Computed values

HSE06 on r²SCAN geometries gives an In atom (with a share of the trapped electrons; neighbours O at 2.02, 2.14 and 2.19 Å; nearest metal Ga at 2.77 Å; 2.6 Å from the defect) at interstitial H (charge -1; as a hydroxyl; nearest metals In at 2.6 Å, In at 2.6 Å, Zn at 2.7 Å, In at 2.8 Å and In at 2.8 Å) in In-Ga-Zn oxide (amorphous, 4:1:1 metal atomic ratio) (remark: such values missed their lab check, which had only other elements; a learned potential made the glass; metals trap two of the electrons, and in HSE06 such forms are almost never as stable as charge +1) a QCC C_Q for In-115 of -388 MHz and an EFG asymmetry parameter η of 0.63.